Calculated properties

formula, symmetry, case, method, remark, result
CsAgF2, R-3m, -, revPBE, doubtful, hole mass (harmonic mean over directions) 2.992 m_e
La3Al3N2O6, Cm, -, MACE-MPA-0 (machine-learned potential), -, formation energy -2.70 eV/atom
TaMoSe4, P-6m2, -, LAK, -, density of states within about 0.2 eV of the Fermi level 0.397 states/eV per atom
HfW2TiO8, Cmm2, (001) in-plane biaxial strain of -0.75%, revPBE, -, "density of states within about 0.4 eV of the Fermi level 0.478 states/eV per atom; energy relative to the unstrained cell 1.539 meV/atom; mean in-plane stress, positive in tension -2.312 GPa"
NbMo7N8, P3m1, -, PET-OMat-S (machine-learned potential), -, volume 10.2 Å³/atom
HfZrSi2O8, I-4m2, -, MACE-MPA-0 (machine-learned potential), -, volume 11.2 Å³/atom
HfB2, P6/mmm, using the NbB2 cell parameters, GGA-PBE, -, lowest optical phonon at the zone centre (negative if imaginary) 482.3 cm⁻¹
Si7Ge, P-43m, -, r²SCAN, -, lattice constant a 5.465 Å; density 2.739 g/cm³; mean distance to the nearest neighbour 2.362 Å
DyMn12B6, R-3m, -, GGA-PBE, -, lattice constant a 9.535 Å; lattice constant c 7.457 Å
CaMgAsBr, Pmm2, -, GGA-PBE, -, volume 33.5 Å³/atom
Sn2SSe, P4/mmm, -, PET-OMAD-S (machine-learned potential), -, elastic constant C44 8.90 GPa
WMoS2Se2, -, "isolated sheet, +3.2% equibiaxial in-plane strain", GGA-PBEsol, doubtful, electron affinity 4.25 eV
Mg4ZnO5, R-3m, -0.5% axial strain in the [0001] direction, rigid-ion Morse (force field), -, volume 9.4 Å³/atom
Mn2SeTe, P-6m2, -, MACE-MPA-0 (machine-learned potential), -, shear modulus (Hill average) 24.04 GPa; Young's modulus (Hill average) 61.31 GPa; Poisson's ratio (Hill average) 0.275; longitudinal speed of sound in a polycrystal 3.584 km/s; transverse speed of sound in a polycrystal 1.996 km/s; elastic Debye temperature 237.0 K
MgZn3O4, Cm, (100) in-plane biaxial strain of +1.2%, MACE-MPA-0 (machine-learned potential), without LO-TO splitting, highest zone-center phonon 498 cm-1
NaLiNb2O6, R32, -, GGA-PBEsol, -, density 4.611 g/cm³; mean distance to the nearest neighbour 2.017 Å; lattice constant a 5.347 Å; lattice constant c 13.61 Å; mean distance from the Na site to its 12 nearest neighbours 2.738 Å